Calculated properties

gas-phase dissociative ionization e⁻ + CoCp(CO)(PH3) → Co(CO)(PH3) + Cp⁺ + 2 e⁻; PBE0-D3(BJ)//ωB97X-D3(BJ) (remark: not checked against measurements); thermochemical reaction threshold ΔE(0 K) 11.49 eV
the gas-phase dissociative electron attachment e⁻ + CoCl2Br → CoClBr⁻ + Cl; PBE0-D3(BJ)//ωB97X-D3(BJ) (remark: not checked against measurements); thermochemical reaction threshold ΔE(0 K) -0.51 eV
Te(CF$_3$)⁻ formation by electron attachment to gas-phase TeH(CF$_3$) with loss of a neutral hydrogen atom; B2GP-PLYP-D3(BJ)//ωB97X-D3(BJ) (remark: not checked against measurements); thermochemical reaction threshold ΔE(0 K) 0.08 eV
gas-phase ion-pair formation e⁻ + AlMe(vinyl) → AlMe⁺ + C2H3⁻ + e⁻; B2GP-PLYP-D3(BJ)//ωB97X-D3(BJ) (remark: not checked against measurements); thermochemical reaction threshold ΔE(0 K) 9.35 eV
electron-induced dipolar dissociation of gaseous CrO$_2$(OH)$_2$ into CrO$_2$(OH)⁺ and OH⁻; B2GP-PLYP-D3(BJ)//ωB97X-D3(BJ) (remark: not checked against measurements); thermochemical reaction threshold ΔE(0 K) 11.63 eV
gas-phase electron–AsOCl$_3$ collision process yielding the AsOCl$_2$⁺ fragment ion, a neutral Cl atom and 2 free electrons; r2SCAN-D4//ωB97X-D3(BJ) (remark: not checked against measurements); thermochemical reaction threshold ΔE(0 K) 12.41 eV
dissociative electron attachment to gas-phase GeF(NH$_2$)$_3$ producing GeF(NH$_2$)$_2$⁻ and NH$_2$; CCSD(T)//ωB97X-D3(BJ) (remark: not checked against measurements); thermochemical reaction threshold ΔE(0 K) 1.71 eV
gas-phase dissociative ionization e⁻ + Mo(NtBu)(NH2)2 → Mo(NtBu)(NH2) + NH2⁺ + 2 e⁻; PBE0-D3(BJ)//ωB97X-D3(BJ) (remark: not checked against measurements; a ground state's spin is unsure); thermochemical reaction threshold ΔE(0 K) 14.31 eV
gas-phase dissociative electron attachment e⁻ + SiMe3(OtBu) → SiMe2(OtBu)⁻ + CH3; ωB97M-V//ωB97X-D3(BJ) (remark: not checked against measurements); thermochemical reaction threshold ΔE(0 K) 2.99 eV
the gas-phase ion-pair formation e⁻ + CHClI2 → CHI2⁺ + Cl⁻ + e⁻; ωB97M-V//ωB97X-D3(BJ) (remark: not checked against measurements); thermochemical reaction threshold ΔE(0 K) 7.38 eV
gas-phase dissociative ionization e⁻ + PH2(OiPr) → PH2 + OiPr⁺ (rearranged) + 2 e⁻; CCSD(T)//ωB97X-D3(BJ) (remark: not checked against measurements); thermochemical reaction threshold ΔE(0 K) 9.10 eV
e + Si(OH) → Si+ + OH- + e (ion-pair production, gas phase); B2GP-PLYP-D3(BJ)//ωB97X-D3(BJ) (remark: not checked against measurements); thermochemical reaction threshold ΔE(0 K) 11.28 eV
gas-phase dissociative ionization e⁻ + Ti(MeCp)Br3 → Ti(MeCp)Br2 + Br⁺ + 2 e⁻; ωB97M-V//ωB97X-D3(BJ) (remark: not checked against measurements; far from the other functionals); thermochemical reaction threshold ΔE(0 K) 14.39 eV
gas-phase dissociative electron attachment e⁻ + SiF3(OiPr) → SiF3⁻ + OiPr; PBE0-D3(BJ)//ωB97X-D3(BJ) (remark: not checked against measurements); thermochemical reaction threshold ΔE(0 K) 2.90 eV
dissociative (e,2e) reaction of gas-phase TeOCl leading to neutral TeCl and the O⁺ ion; r2SCAN-D4//ωB97X-D3(BJ) (remark: not checked against measurements); thermochemical reaction threshold ΔE(0 K) 17.55 eV
dissociative electron ionisation of isolated Ru(OAc) (products: Ru⁺, OAc, 2 e⁻); CCSD(T)//ωB97X-D3(BJ) (remark: not checked against measurements; an atom's spin-orbit lowering may be too small); thermochemical reaction threshold ΔE(0 K) 10.91 eV